DFT results

DFT-r2SCAN run on F_O defect in amorphous InGaZnO4 with a low mass density of 5.53 g cm⁻³, nearest neighbors of the original O atom: Zn (2.07 Å), In (2.09 Å), In (2.15 Å), Zn (2.17 Å) (remark: a learned potential made the glass; not checked against measurements; one site in one model; in a larger cell the conduction band may take its electrons; includes a lasting rearrangement of the glass) finished: transition level ε(+/-) measured down from the CBM = -0.76 eV